Calculations on an O atom (neighbours Ga at 1.80 Å (which has 4 O), Zn at 1.94 Å (5 O), Zn at 1.95 Å (4 O); 2.33 Å from the defect) at interstitial H (charge 0; as H on metal; nearest metals Zn at 1.9 Å, Zn at 2.5 Å, Ga at 2.5 Å, Zn at 2.7 Å and Ga at 3.0 Å) in amorphous In-Ga-Zn-O (In:Ga:Zn = 1:3:2) with LAK on r2SCAN geometries (remark: a learned potential made the glass; the structure isn't a minimum in HSE06; this form is never the stable one in HSE06) yield an isotropic component of the ¹⁷O hyperfine tensor of -31.1 MHz, a smallest-magnitude ¹⁷O A-tensor principal component of -10.7 MHz, an intermediate-magnitude ¹⁷O A-tensor principal component of -11.3 MHz and a largest-magnitude ¹⁷O A-tensor principal component of -71.2 MHz.
Calculations on an O atom (neighbours Ga at 1.84 Å (which has 4 O), Zn at 1.92 Å (4 O), In at 2.33 Å (4 O); 3.23 Å from the defect) at an O vacancy (charge +1; the missing O was bonded to 1 In, 1 Ga and 2 Zn; nearest metals In at 1.9 Å, Zn at 2.3 Å, Zn at 2.4 Å, Ga at 2.7 Å and Zn at 3.6 Å) in amorphous InGaZnO₄ with a low mass density of 5.24 g cm⁻³ with LAK on r2SCAN geometries (remark: not checked against measurements; a learned potential made the glass; this form is never the stable one in HSE06) yield an isotropic component of the ¹⁷O hyperfine tensor of -65.6 MHz, a smallest-magnitude ¹⁷O A-tensor principal component of -53.7 MHz, an intermediate-magnitude ¹⁷O A-tensor principal component of -54.0 MHz and a largest-magnitude ¹⁷O A-tensor principal component of -89.1 MHz.
Calculations on an O atom (neighbours Zn at 1.88 Å (which has 4 O), Zn at 1.88 Å (3 O), Zn at 1.88 Å (4 O); 3.33 Å from the defect) at an O vacancy (charge +1; the missing O was bonded to 1 Ga and 3 Zn; nearest metals Zn at 1.6 Å, Zn at 1.7 Å, Zn at 2.4 Å, Ga at 3.1 Å and Ga at 3.3 Å) in amorphous Ga-Zn oxide (Ga:Zn = 1:1) with LAK on r2SCAN geometries (remark: not checked against measurements; a learned potential made the glass; this form is never the stable one in HSE06) yield an isotropic component of the ¹⁷O hyperfine tensor of -45.3 MHz, a smallest-magnitude ¹⁷O A-tensor principal component of -36.2 MHz, an intermediate-magnitude ¹⁷O A-tensor principal component of -36.3 MHz and a largest-magnitude ¹⁷O A-tensor principal component of -63.4 MHz.
Calculations on an O atom (neighbours Zn at 1.89 Å (which has 2 O), Zn at 1.99 Å (4 O), Zn at 2.06 Å (4 O), In at 2.11 Å (5 O); 2.77 Å from the defect) at an O vacancy holding one H (charge 0; as H on metal; the missing O was bonded to 1 In and 3 Zn; nearest metals Zn at 2.0 Å, Zn at 2.2 Å, Zn at 2.3 Å, In at 2.4 Å and Zn at 2.7 Å) in amorphous oxide of In and Zn in the atomic ratio 1:2 with LAK on r2SCAN geometries (remark: not checked against measurements; a learned potential made the glass; it may ionize in a larger cell; this form is never the stable one in HSE06) yield an isotropic component of the ¹⁷O hyperfine tensor of -68.7 MHz, a smallest-magnitude ¹⁷O A-tensor principal component of -54.5 MHz, an intermediate-magnitude ¹⁷O A-tensor principal component of -55.0 MHz and a largest-magnitude ¹⁷O A-tensor principal component of -96.6 MHz.
Calculations on an O atom (neighbours Ga at 1.82 Å (which has 4 O), Ga at 1.90 Å (4 O), Ga at 1.92 Å (5 O); 2.94 Å from the defect) at an O vacancy (charge +1; the missing O was bonded to 3 Ga; nearest metals Ga at 1.7 Å, Ga at 1.7 Å, Ga at 1.8 Å, Ga at 3.7 Å and Ga at 3.7 Å) in a-Ga₂O₃ with HSE06 on r2SCAN geometries (remark: not checked against measurements; a learned potential made the glass; this form is never the stable one in HSE06) yield an isotropic component of the ¹⁷O hyperfine tensor of -71.0 MHz, a smallest-magnitude ¹⁷O A-tensor principal component of -57.0 MHz, an intermediate-magnitude ¹⁷O A-tensor principal component of -58.0 MHz and a largest-magnitude ¹⁷O A-tensor principal component of -99.0 MHz.
With HSE06 on r2SCAN geometries, we obtain for an O atom (neighbours Ga at 1.85 Å (which has 3 O), In at 2.16 Å (4 O), In at 2.22 Å (5 O); 3.43 Å from the defect) at an O vacancy (charge +1; the missing O was bonded to 2 Ga and 1 Zn; nearest metals Zn at 1.8 Å, Ga at 1.8 Å, Ga at 2.9 Å, Ga at 3.2 Å and Ga at 3.2 Å) in amorphous In-Ga-Zn-O (In:Ga:Zn = 1:2:1) (remark: not checked against measurements; a learned potential made the glass; this form is never the stable one in HSE06) an isotropic component of the ¹⁷O hyperfine tensor of -32.6 MHz, a smallest-magnitude ¹⁷O A-tensor principal component of -21.3 MHz, an intermediate-magnitude ¹⁷O A-tensor principal component of -21.7 MHz and a largest-magnitude ¹⁷O A-tensor principal component of -54.9 MHz.
With HSE06 on r2SCAN geometries, we obtain for an O atom (neighbours Zn at 1.96 Å (which has 4 O), Zn at 2.04 Å (4 O), Zn at 2.06 Å (4 O), In at 2.11 Å (4 O); 3.11 Å from the defect) at an O vacancy (charge +1; the missing O was bonded to 2 In and 2 Zn; nearest metals Zn at 2.0 Å, In at 2.3 Å, Zn at 2.5 Å, In at 2.9 Å and Zn at 3.3 Å) in amorphous oxide of In and Zn in the atomic ratio 1:5 (remark: not checked against measurements; a learned potential made the glass; it may ionize in a larger cell; this form is never the stable one in HSE06) an isotropic component of the ¹⁷O hyperfine tensor of -73.2 MHz, a smallest-magnitude ¹⁷O A-tensor principal component of -62.9 MHz, an intermediate-magnitude ¹⁷O A-tensor principal component of -63.0 MHz and a largest-magnitude ¹⁷O A-tensor principal component of -93.6 MHz.
Calculations on an O atom (neighbours Ga at 1.84 Å (which has 4 O), Ga at 1.93 Å (4 O), Ga at 1.95 Å (4 O); 2.48 Å from the defect) at an O vacancy (charge +1; the missing O was bonded to 1 In and 2 Ga; nearest metals In at 1.9 Å, Ga at 1.9 Å, Ga at 2.3 Å, Ga at 3.1 Å and Ga at 3.7 Å) in amorphous oxide of In and Ga in the atomic ratio 1:2 with LAK on r2SCAN geometries (remark: not checked against measurements; a learned potential made the glass; this form is never the stable one in HSE06) yield an isotropic component of the ¹⁷O hyperfine tensor of -84.0 MHz, a smallest-magnitude ¹⁷O A-tensor principal component of -75.0 MHz, an intermediate-magnitude ¹⁷O A-tensor principal component of -75.0 MHz and a largest-magnitude ¹⁷O A-tensor principal component of -101 MHz.
With LAK on r2SCAN geometries, we obtain for an O atom (neighbours Ga at 1.86 Å (which has 4 O), Ga at 1.88 Å (3 O), In at 2.27 Å (6 O); 3.26 Å from the defect) at an O vacancy (charge +1; the missing O was bonded to 2 Ga and 1 Zn; nearest metals Ga at 1.8 Å, Zn at 2.1 Å, Ga at 2.2 Å, Zn at 2.8 Å and Ga at 3.2 Å) in amorphous In-Ga-Zn-O (In:Ga:Zn = 2:3:1) (remark: not checked against measurements; a learned potential made the glass; it may ionize in a larger cell; this form is never the stable one in HSE06) an isotropic component of the ¹⁷O hyperfine tensor of -66.8 MHz, a smallest-magnitude ¹⁷O A-tensor principal component of -56.8 MHz, an intermediate-magnitude ¹⁷O A-tensor principal component of -57.2 MHz and a largest-magnitude ¹⁷O A-tensor principal component of -86.3 MHz.
Calculations on an O atom (neighbours Ga at 1.86 Å (which has 4 O), Zn at 1.99 Å (3 O), Zn at 2.00 Å (4 O), Zn at 2.03 Å (3 O); 2.91 Å from the defect) at an O vacancy (charge +1; the missing O was bonded to 4 Zn; nearest metals Zn at 1.8 Å, Zn at 2.2 Å, Zn at 2.2 Å, Zn at 2.5 Å and Zn at 3.3 Å) in amorphous Ga-Zn oxide (Ga:Zn = 1:2) with r²SCAN (remark: not checked against measurements; a learned potential made the glass; it may ionize in a larger cell; this form is never the stable one in HSE06) yield an isotropic component of the ¹⁷O hyperfine tensor of -137 MHz, a smallest-magnitude ¹⁷O A-tensor principal component of -129 MHz, an intermediate-magnitude ¹⁷O A-tensor principal component of -129 MHz and a largest-magnitude ¹⁷O A-tensor principal component of -151 MHz.
Calculations on an O atom (neighbours Ga at 1.88 Å (which has 4 O), In at 2.19 Å (5 O), In at 2.33 Å (6 O), In at 2.41 Å (6 O); 2.99 Å from the defect) at an O vacancy (charge +1; the missing O was bonded to 1 In and 2 Ga; nearest metals Ga at 1.8 Å, In at 1.9 Å, Ga at 2.9 Å, In at 3.0 Å and Zn at 3.3 Å) in amorphous In-Ga-Zn-O (In:Ga:Zn = 4:2:3) with HSE06 on r2SCAN geometries (remark: not checked against measurements; a learned potential made the glass; this form is never the stable one in HSE06) yield an isotropic component of the ¹⁷O hyperfine tensor of -30.2 MHz, a smallest-magnitude ¹⁷O A-tensor principal component of -18.2 MHz, an intermediate-magnitude ¹⁷O A-tensor principal component of -18.3 MHz and a largest-magnitude ¹⁷O A-tensor principal component of -54.0 MHz.
Calculations on an O atom (neighbours Ga at 1.87 Å (which has 4 O), Ga at 1.89 Å (3 O), Ga at 2.00 Å (4 O); 2.84 Å from the defect) at an O vacancy (charge +1; the missing O was bonded to 3 Ga; nearest metals Ga at 1.7 Å, Ga at 1.9 Å, Ga at 2.6 Å, Zn at 3.4 Å and Ga at 3.4 Å) in amorphous In-Ga-Zn oxide (In:Ga:Zn = 1:4:1) with r²SCAN (remark: not checked against measurements; a learned potential made the glass; this form is never the stable one in HSE06) yield an isotropic component of the ¹⁷O hyperfine tensor of -62.0 MHz, a smallest-magnitude ¹⁷O A-tensor principal component of -43.0 MHz, an intermediate-magnitude ¹⁷O A-tensor principal component of -44.0 MHz and a largest-magnitude ¹⁷O A-tensor principal component of -98.0 MHz.
With HSE06 on r2SCAN geometries, we obtain for an O atom (neighbours Zn at 2.00 Å (which has 4 O), Zn at 2.04 Å (4 O), In at 2.07 Å (4 O), In at 2.43 Å (5 O); 3.27 Å from the defect) at an O vacancy (charge +1; the missing O was bonded to 2 In and 2 Zn; nearest metals In at 2.1 Å, Zn at 2.2 Å, In at 2.3 Å, Zn at 2.5 Å and Zn at 3.5 Å) in amorphous In-Ga-Zn oxide (In:Ga:Zn = 2:1:1) (remark: not checked against measurements; a learned potential made the glass; it may ionize in a larger cell; this form is never the stable one in HSE06) an isotropic component of the ¹⁷O hyperfine tensor of -46.3 MHz, a smallest-magnitude ¹⁷O A-tensor principal component of -33.6 MHz, an intermediate-magnitude ¹⁷O A-tensor principal component of -33.8 MHz and a largest-magnitude ¹⁷O A-tensor principal component of -71.5 MHz.
Calculations on an O atom (neighbours Ga at 1.86 Å (which has 4 O), Ga at 1.89 Å (3 O), Ga at 1.91 Å (5 O); 3.21 Å from the defect) at an O vacancy (charge +1; the missing O was bonded to 3 Ga; nearest metals Ga at 1.6 Å, Ga at 1.7 Å, Ga at 2.6 Å, Ga at 3.3 Å and Ga at 3.4 Å) in amorphous oxide of Ga and Zn in the atomic ratio 5:1 with LAK on r2SCAN geometries (remark: not checked against measurements; a learned potential made the glass; the structure isn't a minimum in HSE06; this form is never the stable one in HSE06) yield an isotropic component of the ¹⁷O hyperfine tensor of -19.8 MHz, a smallest-magnitude ¹⁷O A-tensor principal component of -10.9 MHz, an intermediate-magnitude ¹⁷O A-tensor principal component of -11.2 MHz and a largest-magnitude ¹⁷O A-tensor principal component of -37.4 MHz.
Calculations on an O atom (neighbours Ga at 1.85 Å (which has 5 O), Zn at 2.06 Å (5 O), In at 2.11 Å (4 O), In at 2.20 Å (6 O); 3.52 Å from the defect) at an O vacancy holding one H (charge 0; as H on metal; the missing O was bonded to 3 In; nearest metals In at 2.0 Å, In at 2.1 Å, In at 2.1 Å, Ga at 3.5 Å and In at 3.8 Å) in amorphous In-Ga-Zn oxide (In:Ga:Zn = 3:1:1) with r²SCAN (remark: not checked against measurements; a learned potential made the glass; it may ionize in a larger cell; this form is never the stable one in HSE06) yield an isotropic component of the ¹⁷O hyperfine tensor of -99.0 MHz, a smallest-magnitude ¹⁷O A-tensor principal component of -84.0 MHz, an intermediate-magnitude ¹⁷O A-tensor principal component of -84.0 MHz and a largest-magnitude ¹⁷O A-tensor principal component of -129 MHz.
Calculations on an O atom (neighbours Ga at 1.89 Å (which has 4 O), Ga at 1.90 Å (3 O), Zn at 2.22 Å (4 O), Zn at 2.32 Å (5 O); 2.78 Å from the defect) at an O vacancy (charge +1; the missing O was bonded to 2 Ga and 1 Zn; nearest metals Ga at 1.8 Å, Zn at 2.2 Å, Ga at 2.3 Å, Zn at 3.1 Å and Ga at 3.1 Å) in amorphous In-Ga-Zn-O (In:Ga:Zn = 1:3:6) with r²SCAN (remark: not checked against measurements; a learned potential made the glass; it may ionize in a larger cell; this form is never the stable one in HSE06) yield an isotropic component of the ¹⁷O hyperfine tensor of -82.0 MHz, a smallest-magnitude ¹⁷O A-tensor principal component of -69.0 MHz, an intermediate-magnitude ¹⁷O A-tensor principal component of -70.0 MHz and a largest-magnitude ¹⁷O A-tensor principal component of -108 MHz.
With HSE06 on r2SCAN geometries, we obtain for an O atom (neighbours Zn at 1.99 Å (which has 3 O), In at 2.16 Å (5 O), Zn at 2.16 Å (4 O), In at 2.39 Å (6 O); 2.31 Å from the defect) at an O vacancy holding two H (charge +1; as two H on metals; the missing O was bonded to 2 In and 2 Zn; nearest metals Zn at 2.0 Å, In at 2.0 Å, Zn at 2.2 Å, In at 2.9 Å and Ga at 3.0 Å) in amorphous In-Ga-Zn oxide (In:Ga:Zn = 1:1:4) (remark: a learned potential made the glass; the structure isn't a minimum in HSE06; this form is never the stable one in HSE06) an isotropic component of the ¹⁷O hyperfine tensor of -57.0 MHz, a smallest-magnitude ¹⁷O A-tensor principal component of -25.0 MHz, an intermediate-magnitude ¹⁷O A-tensor principal component of -25.0 MHz and a largest-magnitude ¹⁷O A-tensor principal component of -120 MHz.
With HSE06 on r2SCAN geometries, we obtain for an O atom (neighbours Ga at 1.83 Å (which has 4 O), Ga at 1.86 Å (3 O), Zn at 2.07 Å (4 O); 2.73 Å from the defect) at an O vacancy (charge +1; the missing O was bonded to 3 Ga; nearest metals Ga at 1.6 Å, Ga at 1.9 Å, Ga at 2.2 Å, Zn at 3.4 Å and Ga at 3.5 Å) in amorphous oxide of Ga and Zn in the atomic ratio 2:1 (remark: not checked against measurements; a learned potential made the glass; this form is never the stable one in HSE06) an isotropic component of the ¹⁷O hyperfine tensor of -30.3 MHz, a smallest-magnitude ¹⁷O A-tensor principal component of -19.4 MHz, an intermediate-magnitude ¹⁷O A-tensor principal component of -19.6 MHz and a largest-magnitude ¹⁷O A-tensor principal component of -51.9 MHz.
Calculations on an O atom (neighbours Ga at 1.86 Å (which has 4 O), In at 2.22 Å (5 O), In at 2.24 Å (6 O); 2.43 Å from the defect) at an O vacancy (charge +1; the missing O was bonded to 2 In and 2 Ga; nearest metals In at 1.8 Å, Ga at 2.0 Å, In at 2.3 Å, Ga at 2.8 Å and Ga at 3.4 Å) in amorphous oxide of In and Ga in the atomic ratio 2:1 with HSE06 on r2SCAN geometries (remark: not checked against measurements; a learned potential made the glass; it may ionize in a larger cell; this form is never the stable one in HSE06) yield an isotropic component of the ¹⁷O hyperfine tensor of -85.0 MHz, a smallest-magnitude ¹⁷O A-tensor principal component of -74.0 MHz, an intermediate-magnitude ¹⁷O A-tensor principal component of -75.0 MHz and a largest-magnitude ¹⁷O A-tensor principal component of -106 MHz.
With LAK on r2SCAN geometries, we obtain for an O atom (neighbours Ga at 1.91 Å (which has 4 O), Zn at 1.93 Å (3 O), Zn at 2.01 Å (4 O); 3.32 Å from the defect) at an O vacancy (charge +1; the missing O was bonded to 1 In, 1 Ga and 2 Zn; nearest metals Zn at 1.7 Å, Zn at 2.0 Å, In at 2.3 Å, Ga at 2.9 Å and Ga at 3.7 Å) in amorphous In-Ga-Zn oxide (In:Ga:Zn = 1:1:2) (remark: not checked against measurements; a learned potential made the glass; this form is never the stable one in HSE06) an isotropic component of the ¹⁷O hyperfine tensor of -31.9 MHz, a smallest-magnitude ¹⁷O A-tensor principal component of -23.3 MHz, an intermediate-magnitude ¹⁷O A-tensor principal component of -23.8 MHz and a largest-magnitude ¹⁷O A-tensor principal component of -48.5 MHz.
Calculations on an O atom (neighbours Ga at 1.86 Å (which has 4 O), Zn at 1.95 Å (3 O), Zn at 2.00 Å (4 O), Zn at 2.02 Å (4 O); 3.37 Å from the defect) at an O vacancy (charge +1; the missing O was bonded to 4 Zn; nearest metals Zn at 1.8 Å, Zn at 1.9 Å, Zn at 2.4 Å, Zn at 3.0 Å and Zn at 3.1 Å) in amorphous Ga-Zn oxide (Ga:Zn = 1:5) with LAK on r2SCAN geometries (remark: not checked against measurements; a learned potential made the glass; this form is never the stable one in HSE06) yield an isotropic component of the ¹⁷O hyperfine tensor of -34.6 MHz, a smallest-magnitude ¹⁷O A-tensor principal component of -27.3 MHz, an intermediate-magnitude ¹⁷O A-tensor principal component of -27.5 MHz and a largest-magnitude ¹⁷O A-tensor principal component of -49.0 MHz.